crystal; symmetry; case; method; a_iso(¹⁴N) [MHz]; ¹⁴N anisotropic hyperfine constant b (A∥ = a + 2b) [MHz]; ¹⁴N quadrupole coupling constant e²qQ/h [MHz]; Voronoi spin population of the atom [electrons]
AlN; -; B(Al)-Ga(Al) associate, charge +1, spin 1/2, about C1 symmetry, nucleus: N with 4 Al at 1.87 to 1.90 Å, 2.9 Å from the atom with the most spin, the lower in isotropic coupling's size of 2 such; DD-PBE0 on HSE06 geometries; 3.57; 2.24; 0.10; 0.038
h-BN; P63/mmc; Be(B)-C(B) associate, at the measured lattice, charge -1, spin 1/2, about Cs symmetry, nucleus: N with 1 C at 1.36 Å, 1 B at 1.41 Å and 1 Be at 1.56 Å, 1.36 Å from the atom with the most spin; DD-PBE0 on HSE06 geometries; -7.10; 1.51; -2.70; 0.034